Relaxed structures from a DFT study of a Ga vacancy near the interface of SiO2 on the polar faces of GaN

They can include metastable forms and reference structures, such as a clean host or a free molecule. Learned potentials proposed many of the starting structures, and made any amorphous part.

A periodic cell (Ga157H12N150O146Si66, charge -1, net moment 2 μB), relaxed in HSE06:
531
Lattice="11.0371 11.4701 0 -11.9201 11.4701 0 0.483 -0.349 25.1699" pbc="T T T"
N -9.177 8.86 0.449
N 2.299 8.861 0.442
N -3.026 7.219 0.51
N -3.464 18.688 0.516
N -6.89 11.128 0.622
N 4.587 11.123 0.618
N -2.102 4.197 0.7
N 3.217 5.747 0.724
N 0.114 6.492 0.718
N -6.072 8.022 0.701
N 5.408 8.023 0.697
N -2.544 15.666 0.711
N 2.778 17.211 0.725
N -0.325 17.961 0.73
N -0.771 9.577 0.827
N -5.677 16.363 0.756
N 5.803 16.359 0.752
N -1.214 21.046 0.834
N -1.172 1.202 0.913
N 1.005 3.479 0.85
N -3.764 10.365 0.855
N 7.714 10.364 0.856
N -10.035 11.942 0.856
N 1.445 11.939 0.856
N -1.613 12.671 0.918
N -4.73 13.409 0.914
N 6.749 13.404 0.907
N 0.563 14.947 0.862
N -7.815 14.203 0.977
N 3.663 14.196 0.978
Ga -7.408 9.36 1.232
Ga 4.063 9.356 1.243
Ga -3.467 5.446 1.272
Ga 1.868 7.078 1.287
Ga -1.224 7.748 1.271
Ga -4.281 8.557 1.337
Ga 7.191 8.559 1.337
Ga -10.454 10.101 1.325
Ga 1.026 10.094 1.339
Ga -3.913 16.916 1.275
Ga 1.438 18.542 1.276
Ga -1.67 19.218 1.264
Ga -2.509 2.448 1.444
Ga 2.754 4.009 1.443
Ga -0.36 4.755 1.374
Ga 4.989 6.217 1.38
Ga -5.165 11.596 1.401
Ga 6.307 11.593 1.402
Ga -8.208 12.367 1.368
Ga 3.27 12.357 1.375
Ga -2.949 13.913 1.449
Ga 2.318 15.471 1.446
Ga -0.801 16.218 1.373
Ga 4.554 17.681 1.38
Ga 0.557 1.718 1.506
Ga -2.025 10.896 1.503
Ga 9.448 10.902 1.5
Ga 0.119 13.178 1.512
Ga -6.049 14.67 1.54
Ga 5.432 14.665 1.534
N -1.239 7.787 3.237
N -7.395 9.328 3.227
N 4.083 9.32 3.223
N -1.674 19.253 3.25
N -0.341 4.723 3.312
N -3.427 5.505 3.256
N 4.974 6.269 3.316
N 1.878 7.061 3.252
N -4.299 8.546 3.283
N 7.185 8.543 3.285
N 1.014 10.072 3.283
N -8.25 12.373 3.343
N 3.228 12.363 3.345
N -0.781 16.202 3.327
N -3.87 16.976 3.263
N 4.537 17.735 3.317
N 1.452 18.524 3.255
N 0.575 21.547 3.284
N 0.576 1.682 3.423
N 2.754 3.992 3.372
N -2.07 10.855 3.421
N 9.411 10.852 3.42
N -5.177 11.602 3.356
N 6.301 11.596 3.354
N 0.135 13.153 3.428
N -2.977 13.919 3.398
N 8.5 13.914 3.389
N 5.418 14.669 3.444
N 2.318 15.454 3.376
N -6.063 14.675 3.451
Ga 3.176 5.809 3.931
Ga -2.969 7.27 3.946
Ga -6.069 8.057 3.926
Ga 5.4 8.063 3.929
Ga -9.136 8.823 3.934
Ga -0.327 18 3.907
Ga -3.421 18.741 3.942
Ga -1.185 21.019 3.948
Ga -1.2 1.18 4.025
Ga 0.984 3.488 3.998
Ga -2.106 4.25 3.97
Ga -5.166 5.004 3.983
Ga 0.109 6.529 3.978
Ga 2.335 8.808 4.013
Ga -0.739 9.541 3.951
Ga -3.847 10.322 3.975
Ga 7.627 10.324 3.975
Ga -6.942 11.09 3.966
Ga 4.531 11.073 3.979
Ga 1.46 11.836 3.984
Ga -10.018 11.856 3.969
Ga -1.638 12.645 4.03
Ga -4.739 13.383 4.017
Ga 6.741 13.376 4.014
Ga -7.853 14.169 4.01
Ga 3.635 14.15 4.01
Ga 0.551 14.947 4.002
Ga -2.554 15.72 3.968
Ga -5.62 16.485 3.987
Ga 2.77 17.246 3.952
N 3.384 5.619 5.845
N 0.978 3.45 5.928
N -2.145 4.215 5.913
N -0.012 6.468 5.854
N -3.012 7.291 5.9
N -6.071 8.057 5.896
N 5.439 8.065 5.902
N -9.136 8.831 5.895
N 2.392 8.922 5.89
N -0.743 9.563 5.897
N -3.854 10.332 5.929
N 7.639 10.328 5.929
N -6.941 11.093 5.929
N 4.566 11.109 5.935
N -10.032 11.85 5.922
N 1.435 11.867 5.929
N 6.724 13.386 5.947
N 0.548 14.941 5.931
N -2.553 15.72 5.918
N -5.613 16.482 5.935
N 5.85 16.475 5.927
N 2.779 17.236 5.896
N -0.319 17.997 5.88
N -3.414 18.752 5.905
N -1.176 21.028 5.901
N -1.646 12.64 5.974
N 9.836 12.628 5.971
N -4.757 13.396 5.952
N -7.854 14.165 5.962
N 3.628 14.166 5.957
Ga -0.351 4.755 6.5
Ga -1.187 7.768 6.501
Ga 1.038 10.032 6.549
Ga -2.061 10.813 6.538
Ga 9.412 10.82 6.543
Ga 3.2 12.351 6.545
Ga -2.987 13.925 6.536
Ga 8.484 13.917 6.534
Ga 5.411 14.688 6.549
Ga -0.776 16.206 6.529
Ga 1.461 18.51 6.503
Ga -1.652 19.264 6.536
Ga 0.581 1.671 6.561
Ga 2.704 3.975 6.576
Ga -3.426 5.515 6.573
Ga 5.013 6.314 6.595
Ga -4.302 8.553 6.563
Ga 7.189 8.558 6.57
Ga -7.375 9.314 6.571
Ga 4.08 9.309 6.56
Ga -5.169 11.604 6.565
Ga 6.313 11.604 6.567
Ga -8.277 12.363 6.554
Ga 0.147 13.143 6.562
Ga -6.074 14.698 6.556
Ga 2.304 15.464 6.552
Ga -3.863 16.985 6.592
Ga 4.538 17.745 6.566
Ga 0.568 21.552 6.572
N 1.484 18.515 8.432
N 0.604 1.662 8.521
N 2.715 3.999 8.506
N -0.351 4.692 8.461
N -3.453 5.508 8.546
N 5.005 6.275 8.547
N -1.233 7.806 8.476
N -4.292 8.561 8.531
N 7.202 8.556 8.539
N -7.357 9.313 8.549
N 1.01 10.1 8.546
N -2.049 10.812 8.492
N 9.435 10.807 8.496
N -5.16 11.609 8.523
N 6.33 11.609 8.527
N -8.28 12.366 8.507
N 3.2 12.371 8.505
N 0.158 13.144 8.523
N -3.003 13.926 8.465
N 8.475 13.914 8.464
N -6.079 14.701 8.506
N 5.4 14.698 8.5
N 2.274 15.481 8.494
N -0.782 16.187 8.474
N 4.543 17.742 8.531
N -1.657 19.267 8.492
N 0.572 21.559 8.549
N 1.94 7.037 8.636
N 4.145 9.322 8.557
N -3.883 16.98 8.558
Ga 0.124 6.507 8.911
Ga -1.655 12.641 9.005
Ga 9.823 12.641 9.007
Ga -0.284 17.99 8.997
Ga -2.115 4.216 9.108
Ga 2.349 8.842 9.116
Ga -6.934 11.129 9.117
Ga 4.551 11.138 9.112
Ga -4.758 13.417 9.124
Ga 6.721 13.418 9.124
Ga -7.87 14.188 9.059
Ga 3.606 14.196 9.051
Ga -2.546 15.689 9.126
Ga 1.888 20.263 9.136
Ga 0.964 3.458 9.176
Ga 3.255 5.737 9.185
Ga -2.973 7.285 9.174
Ga -6.02 8.023 9.197
Ga 5.465 8.035 9.209
Ga -0.729 9.54 9.182
Ga -3.806 10.339 9.156
Ga 7.674 10.342 9.164
Ga -10.017 11.862 9.219
Ga 1.46 11.865 9.206
Ga 0.533 14.931 9.177
Ga -5.644 16.452 9.242
Ga 5.822 16.454 9.227
Ga 2.772 17.241 9.17
Ga -3.408 18.755 9.197
Ga -1.174 21.013 9.202
N 0.228 6.519 10.811
N -1.687 12.654 10.884
N 9.793 12.653 10.886
N -7.931 14.224 10.944
N 3.545 14.231 10.938
N -0.221 17.99 10.864
N -2.124 4.205 11.051
N 3.24 5.753 11.112
N 2.379 8.811 11.082
N -3.738 10.368 11.107
N 7.743 10.37 11.113
N -6.945 11.148 11.102
N 4.538 11.156 11.102
N -4.795 13.425 11.074
N 6.684 13.429 11.074
N -2.563 15.675 11.065
N 2.785 17.236 11.095
N 1.931 20.271 11.086
N 0.898 3.428 11.199
N -2.97 7.271 11.159
N -5.994 8.05 11.22
N 5.488 8.052 11.232
N -0.684 9.487 11.234
N 0.455 14.901 11.201
N 5.775 16.427 11.246
N -3.409 18.74 11.178
N -1.128 20.956 11.245
N -9.991 11.874 11.28
N 1.487 11.878 11.277
N -5.699 16.424 11.256
Ga -7.35 9.337 11.456
Ga 4.132 9.346 11.456
Ga -0.374 4.846 11.564
Ga -1.124 7.6 11.617
Ga 8.481 13.888 11.649
Ga -0.816 16.312 11.597
Ga 0.435 1.576 11.684
Ga 1.893 7.004 11.743
Ga -1.937 10.904 11.659
Ga 9.539 10.909 11.667
Ga -5.12 11.627 11.687
Ga 6.357 11.634 11.69
Ga -8.174 12.513 11.722
Ga 3.302 12.517 11.713
Ga -0.004 13.045 11.678
Ga -2.997 13.882 11.653
Ga -6.199 14.586 11.716
Ga 5.277 14.59 11.71
Ga -1.571 19.068 11.659
Ga 2.713 3.99 11.787
Ga -3.456 5.451 11.751
Ga 2.275 15.468 11.777
Ga -3.896 16.918 11.768
Ga 1.453 18.469 11.773
Ga -4.204 8.619 11.871
Ga 7.272 8.624 11.882
Ga 1.097 10.034 11.91
Ga 4.472 17.736 11.948
Ga 0.654 21.503 11.915
Ga 4.921 6.269 11.963
O -0.84 6.044 13.022
O -1.288 17.507 13.054
O -0.967 11.793 13.17
O 10.516 11.798 13.173
O -7.041 13.526 13.204
O 4.436 13.529 13.198
H 2.713 3.906 13.316
H 1.66 6.941 13.257
H 2.28 15.406 13.308
H 1.232 18.41 13.287
O -5.273 11.322 13.431
O 6.209 11.323 13.433
O -2.969 13.468 13.418
O 8.511 13.47 13.414
O -3.28 5.306 13.542
O -3.729 16.774 13.559
O -4.083 8.954 13.664
O 7.406 8.958 13.674
O -9.998 9.767 13.662
O 1.481 9.772 13.659
O 4.799 6.38 13.79
O 4.341 17.849 13.777
Si -1.858 5.582 14.216
Si -2.094 12.398 14.235
Si 9.387 12.405 14.236
Si -2.31 17.045 14.241
Si -4.407 10.37 14.386
Si 7.076 10.375 14.39
O -2.984 11.13 14.735
O 8.499 11.137 14.738
Si -6.964 13.89 14.807
Si 4.512 13.894 14.8
O 3.152 8.064 14.919
Si -9.098 9.485 14.949
Si 2.382 9.485 14.945
O -5.861 15.097 14.886
O 5.616 15.1 14.879
O 2.712 19.538 14.925
O -1.319 4.26 14.951
O -7.935 10.627 14.978
O 3.548 10.622 14.977
O -1.776 15.722 14.972
Si 3.929 6.664 15.118
Si 3.484 18.133 15.113
O 2.818 5.476 15.309
O -1.853 6.822 15.259
O -8.409 14.38 15.336
O 3.066 14.384 15.328
O 2.369 16.949 15.313
O -2.3 18.29 15.278
O -0.89 1.686 15.448
O -1.334 13.147 15.45
O 0.985 3.495 15.685
O -5.372 10.246 15.696
O 6.111 10.254 15.701
O -6.502 12.662 15.736
O 4.972 12.666 15.732
O 0.538 14.963 15.686
Si -0.583 3.207 15.922
Si 2.493 4.02 15.926
Si -1.028 14.666 15.931
Si 2.047 15.489 15.924
O -4.104 5.83 16.023
Si -6.738 11.073 15.977
Si 4.742 11.077 15.977
O -4.55 17.298 16.037
Si -5.142 15.773 16.172
Si 6.339 15.775 16.161
O 1.524 9.553 16.299
O 1.079 21.025 16.302
Si -2.952 6.929 16.424
Si -3.401 18.399 16.441
O -6.693 6.762 16.527
O 4.781 6.765 16.537
O -3.285 8.504 16.657
O 8.186 8.503 16.67
O -4.016 14.758 16.712
O 7.466 14.758 16.699
O -0.982 9.857 16.86
O -1.427 21.324 16.861
O -6.292 15.9 17.309
O 5.193 15.902 17.303
O -1.129 3.342 17.459
O 2.624 4.123 17.509
Si -2.46 9.635 17.489
Si 0.491 9.579 17.509
Si 9.016 9.635 17.495
O -7.223 10.795 17.493
O 4.258 10.8 17.493
O -1.57 14.799 17.47
O 2.18 15.586 17.508
Si 0.045 21.046 17.511
O -3.372 10.956 17.684
O 8.107 10.958 17.687
O -2.36 6.449 17.85
Si 4.834 17.393 17.846
Si 5.272 5.922 17.855
O -2.804 17.919 17.864
Si -2.655 3.194 18.039
Si -3.097 14.659 18.049
O 0.528 8.158 18.308
O 0.082 19.623 18.305
O -10.577 10.781 18.528
O 0.907 10.786 18.523
O -4.871 6.419 18.676
O 6.605 6.413 18.686
O -3.349 13.275 18.822
O 8.135 13.28 18.815
Si 2.751 4.858 18.92
O 4.069 5.807 18.92
Si 2.311 16.327 18.916
O 3.627 17.278 18.909
Si -3.338 5.96 19.048
O -2.105 9.187 19.009
O 9.375 9.19 19.015
Si -7.034 11.275 19.026
Si 4.447 11.279 19.027
Si -3.906 11.772 18.994
Si 7.574 11.779 18.994
O -3.116 4.352 19.084
O -3.555 15.818 19.095
Si -3.782 17.425 19.061
O 1.464 5.793 19.212
O -5.493 11.726 19.161
O 5.987 11.733 19.162
O 1.023 17.26 19.209
O -7.921 12.61 19.28
O 3.558 12.613 19.277
Si 0.993 7.291 19.599
Si 0.549 18.757 19.596
O 2.909 3.638 19.944
O 2.471 15.111 19.945
O -7.448 10.031 20.006
O 4.032 10.035 20.006
Si -10.721 11.317 20.056
Si 0.759 11.32 20.052
O 2.272 8.036 20.24
O 1.827 19.505 20.237
O 1.654 1.385 20.274
O -3.318 11.074 20.337
O 8.163 11.081 20.338
O 1.213 12.858 20.271
Si -8.787 13.553 20.282
Si 2.693 13.555 20.281
O -2.871 6.616 20.437
Si -2.04 10.096 20.355
Si 9.437 10.098 20.361
O -3.316 18.083 20.449
O -0.776 11.09 20.473
O 10.703 11.089 20.484
O -0.247 7.127 20.649
O -0.69 18.595 20.649
Si -8.606 9.36 20.94
Si 2.875 9.364 20.943
O -9.792 10.45 21.043
O 1.686 10.452 21.039
Si -1.711 7.357 21.293
Si -2.153 18.826 21.297
O -1.995 8.943 21.468
O -2.438 20.412 21.472
O -7.957 13.652 21.66
O 3.524 13.652 21.658
O -6.575 11.513 22.36
O 4.902 11.509 22.36
O -8.236 8.914 22.461
O 3.245 8.922 22.465
O -1.841 6.758 22.814
Si 4.385 12.95 22.812
Si -7.093 12.953 22.813
O -2.275 18.226 22.819
O -5.76 8.966 23.43
O 5.732 8.963 23.42
O 4.927 4.496 23.509
O -0.426 4.615 23.541
O 1.135 7.651 23.515
O 4.49 15.97 23.503
O 0.694 19.118 23.526
O -1.682 2.245 23.613
O -3.118 4.414 23.636
O 2.335 5.049 23.565
O -5.885 13.725 23.573
O -2.126 13.714 23.624
O 5.592 13.723 23.572
O -3.557 15.888 23.647
O -0.865 16.081 23.555
O 1.894 16.517 23.569
O 1.117 1.173 23.739
O -4.509 6.576 23.663
O 6.973 6.572 23.665
O 0.676 12.652 23.748
O 4.275 6.923 23.815
O -3.165 8.647 23.831
O 8.322 8.643 23.836
Si 2.301 8.701 23.791
Ga -5.879 10.706 23.803
O -1.578 10.662 23.837
Ga 5.596 10.7 23.804
O 9.901 10.66 23.842
O -4.137 11.229 23.826
O 7.341 11.224 23.821
O 3.828 18.394 23.821
Si 1.864 20.167 23.789
Ga 0.772 5.903 23.94
Si -2.956 7.063 23.946
O -9.802 10.202 23.877
O 1.668 10.207 23.869
Ga 0.332 17.37 23.944
Si -3.395 18.529 23.948
Si -1.685 3.781 24.05
O -8.23 12.525 23.955
O 3.246 12.527 23.952
Ga -5.319 15.485 23.977
Ga 6.162 15.48 23.974
Ga -0.628 0.899 24.113
Si 3.779 5.394 24.102
Si -5.745 7.566 24.105
Si 5.735 7.566 24.102
Ga -1.067 12.369 24.118
Si -2.128 15.249 24.059
Si 3.34 16.861 24.101
Si -3.038 10.175 24.261
Si 8.439 10.173 24.26
Si -9.604 11.751 24.269
Si 1.874 11.751 24.271
H 1.501 3.074 24.999
H -0.34 9.348 24.983
H 1.056 14.539 25.011
H -0.788 20.818 24.989
H -4.278 13.026 25.06
H 7.2 13.018 25.054
H -7.252 13.871 25.134
H 4.221 13.858 25.133
